Computed values

r²SCAN predicts that monoclinic O4 Sm1 Y1 [#8] has a me* along [10−1] of 0.64 m_e, an electron effective mass along the b axis of 1.7 m_e and a me* along [101] of 9.7 m_e.

r²SCAN predicts that titanite-type CaAlSiO4F has an electron effective mass at 6° from the c axis of 0.42 m_e, an electron effective mass along the b axis of 0.55 m_e and an electron effective mass at 6° from the normal to the bc plane of 0.56 m_e.

r2SCAN+rVV10 gives triclinic F8 O2 V2 Zn1 [#2] an effective electron mass along a direction 8° from [010] of 7.0 m_e and an electron effective mass at 11° from the normal to the bc plane of 29 m_e.

r²SCAN gives Ba2ZrH8 [Pnma] a c-axis electron effective mass of 1.9 m_e, an electron effective mass along the b axis of 2.4 m_e and an electron mass parallel to the a-axis of 4.5 m_e.

r2SCAN+rVV10 gives triclinic Bi2 K2 S3 Se1 [#1] an electron effective mass at 9° from the a axis of 0.13 m_e, an electron effective mass me* at 18° to [1−11] of 0.86 m_e and an electron effective mass me* at 21° to [111] of 3.4 m_e.

r2SCAN+rVV10 predicts that orthorhombic Br1 Gd1 Se1 [#59] has an electron effective mass along the b axis of 3.9 m_e, an electron mass parallel to the a-axis of 4.2 m_e and a c-axis electron effective mass of 20 m_e.

r2SCAN+U gives brannerite UTi2O6 an electron effective mass along the b axis of 2.2 m_e, an electron effective mass at 19° from the normal to the bc plane of 5.1 m_e and an electron effective mass at 19° from the c axis of 15 m_e.

r²SCAN predicts that trigonal Ac1 Co1 I1 O6 [#149] has an electron effective mass in the ab plane of 1.9 m_e and a c-axis electron effective mass of 1.5 m_e.

r²SCAN predicts that SrCa3Si2 [Pmc21] has an electron mass parallel to the a-axis of 0.13 m_e, an electron effective mass along the b axis of 0.64 m_e and a c-axis electron effective mass of 0.71 m_e.

r²SCAN gives LiScGa2Cl6 [P21/c] a c-axis electron effective mass of 1.9 m_e, an electron effective mass along the b axis of 2.6 m_e and a conduction-band effective mass along the bc-plane normal of 7.1 m_e.

r²SCAN gives tetragonal Ba2 Hf1 N4 Pu1 [#99] an electron effective mass in the ab plane of 1.6 m_e and a c-axis electron effective mass of 4.0 m_e.

r²SCAN predicts that durangite (NaAl(AsO4)F) has an electron effective mass along the b axis of 0.43 m_e, an electron effective mass at 29° from the c axis of 0.51 m_e and an electron effective mass at 29° from the normal to the bc plane of 0.54 m_e.

r2SCAN+rVV10 predicts that triclinic C18H20N4O6 [#2] has an electron mass parallel to the a-axis of 1.5 m_e.

r2SCAN+rVV10 gives Tl5AcS4 [C2/m] an electron effective mass along the b axis of 0.26 m_e, an electron effective mass in a direction tilted 25 degrees from the perpendicular to the ab plane of 0.28 m_e and an electron effective mass me* at 6° to [10−1] of 0.77 m_e.

r²SCAN gives monoclinic Er2 Mo1 O6 [#15] an electron effective mass at 4° from the c axis of 4.1 m_e, an electron effective mass at 4° from the normal to the bc plane of 28 m_e and an electron effective mass along the b axis of 46 m_e.

r2SCAN+rVV10 gives monoclinic Li2Sn(OH)6·2H2O [#14] an electron effective mass along the b axis of 0.51 m_e, an electron effective mass me* at 5° to [10−1] of 0.52 m_e and an electron effective mass me* at 6° to [101] of 0.53 m_e.

r2SCAN+rVV10 gives FrGdHgS3 [Cmcm] a c-axis electron effective mass of 0.28 m_e, an electron mass parallel to the a-axis of 0.32 m_e and an electron effective mass along the b axis of 0.49 m_e.

r2SCAN+rVV10 gives tetragonal Cd2 Cu1 Ga1 Te4 [#121] an electron effective mass in the ab plane of 0.090 m_e and a c-axis electron effective mass of 0.10 m_e.

r2SCAN+rVV10 predicts that PaS4I [P21/m] has an electron effective mass along the b axis of 3.8 m_e, a c-axis electron effective mass of 5.7 m_e and a conduction-band effective mass along the bc-plane normal of 45 m_e.

r²SCAN predicts that orthorhombic At1 Eu1 H1 O1 [#62] has an electron effective mass along the b axis of 0.21 m_e, an electron mass parallel to the a-axis of 0.27 m_e and a c-axis electron effective mass of 0.29 m_e.

r²SCAN predicts that monoclinic Cu1 F2 [#12] has an electron effective mass along the b axis of 3.4 m_e, an electron effective mass at 2° from the a axis of 3.5 m_e and an electron effective mass in a direction tilted 2 degrees from the perpendicular to the ab plane of 40 m_e.

r2SCAN+rVV10 gives rhombohedral La1 Na1 S1 Se1 [#160] an electron effective mass in the ab plane of 0.65 m_e and a c-axis electron effective mass of 0.63 m_e.

r²SCAN gives triclinic Mg1 O16 P4 Sn2 Sr2 Zn2 [#1] an electron effective mass me* at 6° to [1−10] of 0.27 m_e, an electron effective mass me* at 14° to [110] of 3.1 m_e and an electron effective mass in a direction tilted 2 degrees from the perpendicular to the ab plane of 16 m_e.

r2SCAN+rVV10 gives rhombohedral Na1 S6 Sm2 U1 [#146] an electron effective mass in the ab plane of 10 m_e.

r2SCAN+rVV10 predicts that monoclinic C14H14O4 [#4] has an electron effective mass along the b axis of 6.9 m_e, an electron mass parallel to the a-axis of 16 m_e and a conduction-band effective mass normal to the (001) plane of 33 m_e.

r²SCAN predicts that K2AuPO4 [P21/m] has an electron effective mass me* at 11° to [101] of 0.67 m_e, an electron effective mass along the b axis of 1.1 m_e and an electron effective mass me* at 22° to [10−1] of 2.0 m_e.

r²SCAN predicts that triclinic Ag2 F8 Sr1 Zn1 [#2] has an electron effective mass me* at 7° to [11−1] of 6.0 m_e, an electron effective mass me* at 14° to [1−10] of 14 m_e and an electron effective mass me* at 25° to [111] of 41 m_e.

r2SCAN+rVV10 predicts that monoclinic Br4 Ga1 In1 Tl2 [#10] has an electron effective mass along the b axis of 0.31 m_e, an electron effective mass me* at 13° to [101] of 0.32 m_e and an electron effective mass me* at 12° to [10−1] of 0.33 m_e.

r²SCAN gives ScIn3F6 [I4/m] an electron effective mass in the ab plane of 0.47 m_e and a c-axis electron effective mass of 0.53 m_e.

r2SCAN+rVV10 predicts that triclinic C19H17NO2 [#2] has an effective electron mass along a direction 18° from [010] of 3.5 m_e, an electron effective mass me* at 10° to [11−1] of 7.0 m_e and an electron effective mass me* at 23° to [101] of 13 m_e.

r2SCAN+rVV10 predicts that monoclinic As3 Ba2 Cd2 [#12] has an electron effective mass along the b axis of 0.21 m_e, an electron effective mass in a direction tilted 12 degrees from the perpendicular to the ab plane of 0.22 m_e and an electron effective mass at 12° from the a axis of 2.0 m_e.

r²SCAN gives monoclinic Bi10 O24 Se3 [#5] an electron effective mass along the b axis of 0.59 m_e, an electron effective mass me* at 28° to [101] of 0.72 m_e and an electron effective mass me* at 23° to [10−1] of 2.6 m_e.